DFT results

| Compound | Space group | Case | Theory | Tensile surface stress averaged over directions [N/m] |
|---|---|---|---|---|
| orthorhombic C2 Ni1 Sr1 | #38 | (100)-oriented surface, top layer a half layer of Sr, then NiC2 | DFT (r2SCAN) | 1.2 |
| orthorhombic O4 S1 Zn1 | #63 | (112)-oriented surface, top layer O, then O and O | DFT (r2SCAN) | 0.4 |
| D023 ZrAl3 | - | (101)-oriented surface, top layer a half layer of Al, then Al, Al and Zr | DFT (r2SCAN) | 1.7 |
| tetragonal In2 Mg4 N1 | #141 | (101)-oriented surface, top layer In, then Mg, In and Mg | DFT (r2SCAN) | 1.2 |
| YbOs2Si2 | I4/mmm | (001) surface, ending in half a plane of Yb over Si | DFT (r2SCAN) | 0.2 |
| tetragonal Lu1 Sb1 Zr1 | #139 | (110)-oriented surface, top layer a half layer of Zr, then LuSb | DFT (r2SCAN) | 1.2 |
| YbPdGa | Pnma | (001) surface, ending in Yb over Pd | DFT (r2SCAN) | 1.1 |
| W10O29 | P2/m | (001) surface, ending in O over O, WO, O, O, W, O and O | DFT (r2SCAN) | 0.7 |
| triclinic O13 V7 | #2 | (001)-oriented surface, top layer O, then V2O, O and O | DFT (r2SCAN) | 1.1 |
| tetragonal Mg1 Sc2 Ti1 | #123 | (101)-oriented surface, top layer a half layer of Ti, then Sc | DFT (r2SCAN) | 0.8 |
| trigonal Al1 Bi1 Ir1 O6 | #163 | (10-10)-oriented surface, top layer Al (out of AlIr), then a half layer of O, a half layer of O, Ir (out of AlIr) and Bi2O4 | DFT (r2SCAN) | 0.0 |
| tetragonal Ba2 Sb1 | #139 | (101)-oriented surface, top layer a half layer of Ba, then Ba and Sb | r2SCAN+rVV10 | 0.8 |
| monoclinic Au1 Ca1 Te3 Y1 | #11 | (001)-oriented surface, top layer 2 Te, then Y | r2SCAN+rVV10 | 0.6 |
| LaCF | C2/m | (001) surface, ending in F over La | DFT (r2SCAN) | 1.4 |
| tetragonal Be1 Cd3 S4 | #121 | (001)-oriented surface, top layer a half layer of Cd, then 2 S | DFT (r2SCAN) | -0.1 |
| orthorhombic Ga9 Pt2 Y3 | #71 | (011)-oriented surface, top layer a half layer of Ga, then Ga and Y | DFT (r2SCAN) | 1.2 |
| orthorhombic Al2 Ca3 Zn9 | #71 | (001)-oriented surface, top layer Ca, then 2 Zn | DFT (r2SCAN) | 1.0 |
| monoclinic O12 Ta2 Y5 | #12 | (11-2)-oriented surface, top layer O, then TaO4, O and 2 Y | DFT (r2SCAN) | 1.6 |
| orthorhombic Cl2 Cr1 | #58 | (010)-oriented surface, top layer Cl, then Cr | r2SCAN+U | 0.2 |
| monoclinic Cd5 Hg1 O6 | #12 | (10-1)-oriented surface, top layer Cd5 Hg1 O6, then Cd5 Hg1 O6 | DFT (r2SCAN) | 2.6 |
| CaHf2Rh3 | P4/mmm | (100) surface, ending in half a plane of Rh over CaHf2 | DFT (r2SCAN) | 0.8 |
| monoclinic Ag1 In1 O5 S1 | #15 | (110)-oriented surface, top layer O, then AgOS | DFT (r2SCAN) | 0.7 |
| monoclinic Ba1 O3 Se1 | #11 | (001)-oriented surface, top layer O, then Se | DFT (r2SCAN) | 0.5 |
| SrNiRuO6 | C2 | (001) surface, ending in half a plane of Sr over 3 O | r2SCAN+U | -1.2 |